According to r2SCAN molecular dynamics, the recoil ejection of TiO3 from the surface of initially bare TiN(100), then modified (N replaced by O: 8.4 per nm²) (kick along the outward normal to the group TiO3 as a whole with ligands that it shared with its neighbours, which has 2 Ti-N and 12 O-Ti bonds to the surface and whose Ti lies 0.36 Å below the highest atom, 0.71 nm² cell at 0 K, one trajectory after a recoil of 23.21 eV) has a potential energy change at 7.99 fs of 2.15 eV, a potential energy change at 16.32 fs of 5.09 eV, a potential energy change at 24.79 fs of 7.43 eV, a potential energy change at 34.92 fs of 9.45 eV, a potential energy change at 47.18 fs of 10.63 eV and a potential energy change at 60.99 fs of 12.87 eV.
At the r2SCAN level, cleavage on the (100) plane of KTaO3 (No. 221) (cubic perovskite structure, cut between atomic planes 2.00 Å apart, with K and O outermost on one side and Ta and O on the other) shows a bonds cut per unit area of the cleavage plane of 31.4 per nm² and a longitudinal elastic constant normal to the plane of 467 GPa.
At the r2SCAN + one-dimensional multiphonon theory with HSE06 coupling level, the nitrogen-fluorine pair (N_O–F_i) in α-quartz SiO2 (No. 154) (net spin 1 μB at charge -1 and 0 μB at charge -2) (remark: it has rearranged away from the named sites; the pair isn't bound at some charges; one vibration describes it poorly; the repulsion is overstated; depends on where the coupling is taken; such values missed their lab check badly, and real capture can be far faster) shows a direct nonradiative multiphonon electron capture cross section at T = 300 K, initial charge state -1 of 7.2e-19 cm².
According to r2SCAN, TaSi2 (P6222) (C40 structure, in tension along [0001], other stresses relaxed) has a strain energy at 15% tensile strain of 283.8 meV/atom.
According to HSE06 (partly with r2SCAN force constants) + T-matrix and Boltzmann transport, gallium-site boron in ZnInGaO4 (No. 160) (ordered model, charge +2, B relaxed off the site, no free-carrier scattering, 1e20 defects/cm³) (remark: the same calculation in r2SCAN missed its lab check on dopants that give free carriers; the real, disordered material conducts heat much less well) has an average mass-only phonon-defect scattering rate at 1.5 THz of 0.32 ns⁻¹, an average mass-only phonon-defect scattering rate at 3 THz of 1.0 ns⁻¹ and an average mass-only phonon-defect scattering rate at 4 THz of 3.5 ns⁻¹.
According to ωB97M-V/SMD//B3LYP-D4, the attack of H2O2 on the Si-N bond of the silicon nitride model cluster SiF3-N(SiH3)2 in aqueous solution, cleaving it with the O-O bond of H2O2 preserved (3 further explicit waters, etchant at 1 mol/L, associative path) (remark: this method missed its lab check; ωB97M-V's Si-N barriers are far below those from measured etch rates) has a Gibbs free energy of activation ΔG‡ at 25 °C for the greatest climb from the reactants or any previously reached minimum of 49.9 kJ/mol, a base-10 logarithm of the per-bond Eyring rate in s⁻¹ at 25 °C and an etchant concentration of 1 mol L⁻¹ of 4.1 and a log10 of the dilute-limit bimolecular TST rate constant per bond in M⁻¹ s⁻¹ at 25 °C of 4.1.
At the r2SCAN+rVV10 level, a bilayer of GaSe-type GaInS2 (S-In-Ga-S from the bottom) on ZrS2 in AbC BccB stacking (sites lettered from the bottom, anions in capitals, strained to a common lattice) (remark: not checked against measurements) shows a calculated VBM–CBM gap of 1.43 eV.
At the r2SCAN level, Ag migration by the vacancy mechanism in Ti2AlN (P63/mmc) (on Al's site, paired with a vacancy of Al) (remark: this method missed its lab check; diffusion in real samples may be far faster) shows an equilibrium-vacancy diffusion activation energy with μ_Al set to bulk Al of 4.05 eV.